Calculations on (CH3)2NNH2* dissociation to CH3N(CH2)NH2* and H* on Rh(111) with 1.9 preadsorbed methylcyclopentadienyl groups per nm² (surface cell area 1.57 nm²) with r2SCAN+rVV10//rev-vdW-DF2 (remark: the same calculation in rev-vdW-DF2 missed its lab check on clean surfaces' barriers; the slab's lower magnetic state isn't used; the clean surface's cell may differ in width) yield an energy of the transition state less that on the clean surface, both relative to the gas of 0.54 eV.
Calculations on SiH3Cl* → SiH2Cl* + H* on W-precovered, Si-terminated tetragonal WSi2(112) (18.5 W/nm²) (surface cell area 1.24 nm²) with rev-vdW-DF2 (remark: this method missed its lab check on clean surfaces' barriers; the surface itself rearranges; the layer rearranges into a higher form than its reference, and a lower one may exist; the layer is metastable; only an estimate, as no saddle converged; a reactant or product has no intact minimum) yield an energy of the transition state relative to the gas-phase reactant of -2.59 eV.
With DFT (r2SCAN), we obtain for Bi on Hf's site in HfSiO4 (I41/amd) (charge -1) (remark: such values missed their lab check) an initial-state O 1s binding-energy shift from the perfect crystal (mean over 4 atoms 2.3 Å from the defect's centre) of -0.68 eV and an initial-state O 1s binding-energy shift from the perfect crystal (mean over 4 atoms 2.4 Å from the defect's centre) of -0.57 eV.
Calculations on germanium diffusion via vacancies in hexagonal MoP (P-6m2) (substitutional on the P site, paired with V_P) with RPBE on r2SCAN geometries (remark: not checked against measurements; activation energies built on it missed their lab check) yield a migration barrier (within the (001) plane) of 1.80 eV, a upper bound on the migration barrier (in all three dimensions) of 3.86 eV and a top of the highest hop in which the guest moves (above the lowest guest-vacancy pair) of 1.70 eV.
Calculations on the band of the La-F stretch of F bonded to three La (mixed with the symmetric La-F stretch of F bonded to two La; antisymmetric La-F stretch of F bonded to three La; one mode per cell) on fluorinated hexagonal La2O3(0001), with 15.0 F per nm² (cell area 1.2 nm²) with rev-vdW-DF2 (remark: one of several forms of this termination) yield a mean length of the stretching bonds of 2.418 Å.
With PBE0-D3(BJ)/SMD//B3LYP-D4, we obtain for the OH⁻/N(CH3)4⁺-driven aqueous cleavage of the Si-O bond in the SiO_xN_y model cluster Si(NH2)3-OSiH3 (microsolvated by 3 additional H2O, c(preassociated etchant) = 1 mol/L, associative path) (remark: this method missed its lab check; the change with temperature is unreliable) a log10 of the Eyring rate per bond in s⁻¹ (80 °C, 1 mol/L of preassociated etchant) of 2.5.
Calculations on the gas-phase ligand exchange TaH3Cp2 + AlH3 → TaH4Cp + AlH2Cp with ωB97X-D3(BJ) yield a Ta-H distance (new bond in the first product) of 1.77 Å, a Ta-H Mayer bond order (new bond in the first product) of 0.98, a Hirshfeld charge on the Ta in the first product of 0.43 e, a Al-C distance (new bond in the second product) of 2.23 Å, a Al-C Mayer bond order (new bond in the second product) of 1.88 and a Hirshfeld charge on the Al in the second product of 0.40 e.
With B2GP-PLYP-D3(BJ)//ωB97X-D3(BJ), we obtain for the gas-phase dissociative electron attachment e⁻ + Sb(SMe)3 → Sb(SMe)2 + SMe⁻ (remark: not checked against measurements) a thermochemical threshold energy at 0 K of 0.73 eV.
With r2SCAN+rVV10, we obtain for the band of the less bonded N-H stretch of hydrogen-bonded NH2 bonded to Hf and Si (one mode per cell) at the reacting site after the step N-HfCl3* + NH3 → N-HfCl2(NH2)* + HCl (earlier: HfCl4 binds at N-H and loses Cl as HCl) on β-Si3N4(0001) with 6.0 NH2 and 6.0 NH per nm² (1.5 nm² cell) (remark: such values missed their lab check in r2SCAN+rVV10; the product may have lower forms; rough for a hydrogen-bonded group) an anharmonic wavenumber (Morse estimate) of 3357 cm-1.
With HSE06-D3(BJ)//r2SCAN+rVV10 with a ωB97M-V cluster correction, we obtain for the etch step (*Si)(*SiH)2Si(OCH3) + HCl(g) → (*Si)(*SiH)SiCl(OCH3) + *SiH2 (HCl breaking the Si-Si chain bond) on H-terminated Si(110) (one H per surface Si atom) (1.25 nm² surface cell) (remark: r2SCAN+rVV10 missed its lab check on barriers) an activation barrier (from the adsorbed state) of 1.73 eV, a transition-state energy (relative to the separated reactants) of 1.53 eV, a reverse barrier of 1.38 eV and an overall barrier (largest rise from any state to a later one) of 1.73 eV.
With PBE0-D3(BJ) on r2SCAN+rVV10 geometries, we obtain for one Ne atom in a-GeSe2 (diffusion bottleneck in a single cell, its center 2.62 Å from the closest atom of the guest-free glass, closest contact d(Ne–Se) = 2.84 Å) (remark: not checked against measurements; a learned potential made the glass) a barrier to permeation (highest point of the easiest path through the glass, relative to the free gas) of 0.39 eV and a barrier to diffusion (highest point of the easiest path through the glass, relative to the lowest site) of 0.47 eV.
Calculations on Ga(Hf)-La(Zr) in ZrHfO4 (Pc) (polar orthorhombic phase, Hf and Zr in alternate (001) planes, charge -1, spin 1/2, about C1 symmetry, nucleus: O with 1 Ga at 1.93 Å, 1 Zr at 2.10 Å, 1 O at 2.13 Å and 1 La at 2.43 Å, 2.13 Å from the atom with the most spin) with hybrid DFT (HSE06) (remark: this charge is never the stable one) yield an isotropic ¹⁷O hyperfine coupling a of -59.4 MHz, an axial ¹⁷O hyperfine coupling b (A∥ = a + 2b) of -72.1 MHz, a net spin on the atom (in its Voronoi cell) of 0.444 electrons, a net s spin on the atom (in its PAW sphere) of 0.010 electrons and a net p spin on the atom (in its PAW sphere) of 0.382 electrons.
With ωB97M-V/SMD//B3LYP-D4, we obtain for Ge–Ge bond cleavage by water in the Ge cluster model Ge(GeH3)(OH)2-GeH3 in the aqueous phase (no additional explicit waters, 1 M etchant, direct pathway without adduct formation) (remark: this method missed its lab check; ωB97M-V's barriers for Ge and SiGe are far above those from measured etch rates) a gas-phase electronic part of the Gibbs energy barrier at 25 °C of 150.3 kJ/mol, a continuum solvation part of the Gibbs energy barrier at 25 °C of -16.0 kJ/mol, a zero-point part of the Gibbs energy barrier at 25 °C of 4.2 kJ/mol, a thermal enthalpy part of the Gibbs energy barrier at 25 °C of -2.1 kJ/mol and an entropic (-TΔS) part of the Gibbs energy barrier at 25 °C of 26.8 kJ/mol.
With rev-vdW-DF2, we obtain for the TaBr5* + H* → TaBr4* + HBr* step on Si-terminated TaSi2(10-12) bearing a H precoverage of 13.8 atoms per nm² (surface cell area 1.53 nm²) (remark: this method missed its lab check on clean surfaces' barriers; the barrier may be too high, as the path starts above the reactants' lowest state; the layer rearranges into a higher form than its reference, and a lower one may exist; it binds differently on the clean surface) an energy of the transition state less that on the clean surface, both relative to the gas of 1.55 eV.
With r2SCAN + Kubo-Greenwood on PBEsol geometries, we obtain for random vacancies on the Al sublattice of cubic AlNi3 (Pm-3m) (5.8 per 100 lattice sites, i.e. 23% of the Al sublattice, ferromagnetic initialization, static lattice, directionally averaged, two-current model) (remark: spin mixing could raise it; spin-orbit coupling, which is left out, would probably raise it; any ferromagnetism of this host is weak, and may not be real; this functional tends to overestimate metals' moments) a residual resistivity of 29.4 μΩ cm and a residual resistivity per defect concentration of 5.1 μΩ cm per % of sites.
With r2SCAN on PBEsol geometries, we obtain for a-Ru36W54C10 (quenched from the melt) (remark: a learned potential made the glass) a density of states at the Fermi level of 0.66 states/(eV atom).
Calculations on an extra La atom in amorphous Si4O5N2 (charge +2, Fermi level at mid-gap, mean over cells' lowest sites) with r2SCAN+rVV10 on r2SCAN geometries (remark: not checked against measurements; a learned potential made the glass; charge or spin leaves the guest in some cells) yield a solution energy (against bulk La) of -1.46 eV and a solution energy (against a free La atom) of -5.67 eV.
With r2SCAN with HSE06 band edges, we obtain for a Re(Hf) center in monoclinic HfO2 (P21/c) (dopant-favourable growth limit, (Δμ_Re, Δμ_Hf) = (0, -6.48) eV with respect to the elements) (remark: an unsure finite-size correction; not checked against measurements) a formation energy with Fermi level at valence band top (charge -5) of 25.28 eV.
Calculations on the band of the Al-Mo stretch of Mo bonded to four Al, two Cl and O (mixed with the motion of the slab's own bonds; one mode per cell) at the reacting site after the step MoO2Cl2 → MoOCl2* + O* on uncovered (111) face of aluminum (cell area 1.1 nm²) with r2SCAN+rVV10 (remark: not checked against measurements; the product may have lower forms; less sure, as it couples to atoms that were held) yield an infrared intensity (per cell, field normal to the surface) of 0.3 km/mol.
With HSE06 on r2SCAN geometries, we obtain for an O atom (bonded to 1 In, 1 Ga and 1 Zn at 1.83 to 2.11 Å) in In-Ga-Zn oxide (amorphous, 2:1:2 metal atomic ratio) (defect-free, melt-quenched sample 6) (remark: such values missed their lab check; a learned potential made the glass) a quadrupole coupling C_Q of ¹⁷O of 4.73 MHz.
With ωB97M-V/C-PCM//B3LYP-D4, we obtain for Sc–O bond cleavage in Sc(OH)F(H2O)-OSc(OH)2(H2O) (a cluster model of Sc2O3) by HCl in aqueous solution (3 additional H2O treated explicitly, pre-associated etchant at 1 mol dm⁻³, initial addition of the new group to the metal as an alternative to the lowest route found) (remark: this method missed its lab check; the metal has fewer neighbors than in many solids, so may react far more easily than its film; the metal may hold too few waters; ωB97M-V's barriers on metals are below measured ones; forms with a further bridge, which can be much lower, were left out) a Gibbs energy barrier at 25 °C (largest rise from the reactants or any minimum reached first) of 64.5 kJ/mol.
Calculations on CH3CH2I* dissociation to CH2CH2I* + H* on F/Ru(0001) with 11.8 F atoms/nm² (surface cell area 1.02 nm²) with optB88-vdW//rev-vdW-DF2 (remark: the same calculation in rev-vdW-DF2 missed its lab check on clean surfaces' barriers; the barrier may be far too high, as the path may not begin at the reactant's lowest pose; the clean surface's value is doubtful) yield an energy of the transition state less that on the clean surface, both relative to the gas of 1.78 eV.
With r2SCAN+rVV10, we obtain for the band of the N-H stretch of NH bonded to three Mo (one mode per cell) at the reacting site after the step NH2* → NH* + H* (earlier: NH2 is adsorbed alone) on bare Mo(110) (1.1 nm² cell) (remark: the product may have lower forms) a mean length of the stretching bonds of 1.019 Å and a Cartesian force constant between the bond's two atoms (along the bond) of 40.4 eV/Å².
With optB88-vdW//rev-vdW-DF2, we obtain for the reaction (Cp)* → cyclo[CCHCHCHCH]* + H* on Mo/N-terminated β-Mo2N(001) (remark: not checked against measurements) a reaction energy (each species adsorbed separately) of -0.14 eV.
Calculations on the reaction O-H* + AsCl3 → O-AsCl2* + HCl (first ligand exchange) on α-cristobalite SiO2(101) at a hydroxyl coverage of 4.9 nm⁻² (one OH per silanol Si) (1.63 nm² supercell) with transition-state theory on HSE06-D3(BJ)//r2SCAN+rVV10 with a ωB97M-V cluster correction (remark: r2SCAN+rVV10 missed its lab check on barriers) yield a log10 of the rate constant of crossing the barrier in s⁻¹ (from the adsorbed state, 300 °C) of 2.8 and a log10 of the rate constant of crossing the barrier in s⁻¹ (from the adsorbed state, 400 °C) of 4.1.
With r2SCAN+rVV10, we obtain for an individual Pt atom on the (110) surface of Nb a distance to the nearest Nb atom (at the easiest hop's saddle) of 2.49 Å, a height above the clean surface's outermost atom (at the easiest hop's saddle) of 1.91 Å, a Bader charge (at the easiest hop's saddle) of -1.02 e and a magnitude of its Hirshfeld spin moment (at the easiest hop's saddle) of 0.00 μB.
With DFT (r2SCAN), we obtain for an extra Ti atom in amorphous SiOₓ with x = 1.5 (charge +1, mean over cells) (remark: the glass is a bond-switching model; an electronic state is unsure) a net spin moment (at the transition state of migration) of 3 μB, a distance from Ti to its nearest atom (at the transition state of migration) of 2.19 Å and a strain energy of the glass (at the transition state of migration) of 1.02 eV.
Calculations on an O atom (bonded to 1 In, 2 Ga and 1 Zn; to 1 In, 1 Ga and 1 Zn without the defect; 2.57 Å from the defect) at interstitial H (charge -1; as H on metal; nearest metals Ga at 1.8 Å, In at 1.9 Å, Ga at 2.2 Å, Ga at 3.2 Å and Ga at 3.3 Å) in In-Ga-Zn oxide (amorphous, 1:4:1 metal atomic ratio) with DFT (r2SCAN) (remark: not checked against measurements; a learned potential made the glass; usually not the lowest form at this charge; includes a lasting rearrangement of the glass; without the cell's charged background, about 0.2 eV higher per unit of positive charge; with the core hole its sign may differ) yield an initial-state O 1s binding-energy shift (relative to its element's mean in the defect-free film) of 0.20 eV and an initial-state O 1s binding-energy shift (relative to the same atom without the defect) of 0.40 eV.
Calculations on the reaction Ru(tmm)* → Ru(CH2C(CH)CH2)* + H* on Al/Ru-terminated RuAl(110) (tmm: trimethylenemethane) with optB88-vdW//rev-vdW-DF2 (remark: the same calculation in rev-vdW-DF2 missed its lab check) yield an activation barrier from the adsorbed reactant of 0.33 eV.
With DFT (r2SCAN), we obtain for an O atom (bonded to 3 In; 2.78 Å from the defect) at an O vacancy holding two H (charge 0; as two H on metals; the missing O was bonded to 4 In; nearest metals In at 2.1 Å, In at 2.2 Å, In at 2.3 Å, In at 2.4 Å and Ga at 3.2 Å) in In-Ga-Zn oxide (amorphous, 4:1:1 metal atomic ratio) (remark: such values missed their lab check; a learned potential made the glass) a quadrupole coupling C_Q of ¹⁷O of 5.54 MHz and a field-gradient asymmetry η of 0.33.
Calculations on the P21/c monoclinic phase of Hf0.5Zr0.5O2 with Ce dopants occupying 12.5% of cation sites (polar-phase (001) in-plane lattice, ε∥ = +2%, this phase in its lowest-energy epitaxial orientation, single quasirandom Hf14Zr14Ce4O64 supercell) with HSE06 on r2SCAN+rVV10 geometries (remark: not checked against measurements) yield an energy relative to the polar Pca21 film of -75.2 meV per formula unit.
With PBEsol ΔSCF on r2SCAN geometries, we obtain for Be on Ga's site next to Zr on Ga's site in β-Ga2O3 (C2/m) (charge 0, on the Ga site with 4 O at 1.84 to 1.87 Å and the Ga site with 6 O at 1.94 to 2.08 Å, atom: O with 1 Be at 1.74 Å, 1 Ga at 1.97 Å and 1 Zr at 1.97 Å, 1.7 Å from the defect) (remark: such values missed their lab check) a core-level O 1s binding-energy shift (relative to the same site in the perfect crystal) of -0.28 eV and a core-level O 1s binding-energy shift (relative to the mean over O's sites in the perfect crystal) of -0.50 eV.